PBEsol+SOC run on TaFeTe2 (P3m1), sheet, 2 layers finished: density of states within about 0.2 eV of the Fermi level = 0.551 states/eV per atom, largest spin moment on one atom = 0.855 μB, largest orbital moment on one atom, in size = 0.030 μB
HISS run on rock-salt HfN (Fm-3m) finished: density of states within about 0.4 eV of the Fermi level = 0.240 states/eV per atom